First-principles data

## amorphous InGaZnO4 (cooled at 270 K/ps), Zn atom (bonded to 3 O; to 4 O without the defect; 2.68 Å from the defect) at an O vacancy (charge +2; the missing O was bonded to 1 In and 2 Zn; nearest metals Zn at 2.6 Å, Zn at 2.7 Å, In at 3.1 Å, Zn at 3.5 Å and Ga at 3.6 Å)
LAK on r2SCAN geometries results
remark: such values missed their lab check; a learned potential made the glass; includes a lasting rearrangement of the glass
quadrupole coupling C_Q of ⁶⁷Zn: 53.2 MHz